Calculated properties

When neutral V$_\text{Ag}$ (9-fold site) in hexagonal Mg$_6$YAg$_4$ (P-6m2) (relative to the pure elements, supercell of 33 atoms) is calculated with r²SCAN+rVV10 (remark: doubtful: it includes the strain energy of another functional's geometry), the E$_{form}$ is 0.52 eV. When a neutral Rh-on-Cu antisite (site 1 of 3) in Mg4RhCu3 (P4/mmm) (32-atom cell, from the pure elements) is calculated with PBEsol, the E$_{form}$ is -0.91 eV. When neutral V$_\text{Bi}$ (site 1 of 2) in orthorhombic Pd$_3$Bi (Pmma) (supercell size: 32 atoms, chemical potential limit: Bi-rich) is calculated with vdW-DF3-opt2 (remark: doubtful: it includes the strain energy of another functional's geometry), the E$_{form}$ is 2.68 eV. When a neutral Cr vacancy in HgCr2Se4 (Fd-3m) (28-atom cell, from the pure elements) is calculated with PBEsol, the E$_{form}$ is 2.58 eV. We ran r²SCAN on a neutral O vacancy (site 2 of 3) in Sr2Zn3O5 (Immm) (50-atom cell, from the pure elements) and found that its E$_{form}$ is 4.48 eV. We ran HSE06 on a neutral Ni-on-As antisite in Ca6NiAs2 (P-62m) (27-atom cell, from the pure elements) (remark: doubtful: it includes the strain energy of another functional's geometry) and found that its E$_{form}$ is 3.36 eV. We ran PBEsol on neutral V$_\text{Nb}$ (16-fold site) in orthorhombic Nb$_4$SiC$_2$ (Cmcm) (relative to the pure elements, supercell of 42 atoms) and found that its E$_{form}$ is 3.20 eV. We ran r²SCAN on neutral V$_\text{Ir}$ in cubic IrPt$_7$ (Fm-3m) (supercell size: 32 atoms, chemical potential limit: Pt-rich) and found that its E$_{form}$ is 1.07 eV.